First-principles data

compound & symmetry & system & method & remark & result \\
\hline
amorphous InGaZnO4 of low density (5.24 g/cm³) & - & In atom (with a share of the trapped electrons; neighbours O at 2.06, 2.18 and 2.19 Å; nearest metal Zn at 2.63 Å; 1.86 Å from the defect) at an O vacancy (charge 0; the missing O was bonded to 1 In and 3 Zn; nearest metals Zn at 1.8 Å, In at 1.9 Å, Zn at 2.3 Å and Zn at 2.7 Å) & HSE06 on r²SCAN geometries & such values missed their lab check, which had only other elements; a learned potential made the glass & ¹¹⁵In nuclear quadrupole coupling constant (C_Q) -387 MHz; quadrupole asymmetry parameter η 0.74 \\
Al3Os2 & I4/mmm & - & RPBE & not checked against measurements & product of bulk resistivity and electron mean free path for current along a, with constant mean free path 12.2 ×10⁻¹⁶ Ω m²; product of bulk resistivity and electron mean free path for current along c, with constant mean free path 41.0 ×10⁻¹⁶ Ω m²; product of bulk resistivity and electron mean free path, averaged over current directions, with constant mean free path 15.9 ×10⁻¹⁶ Ω m² \\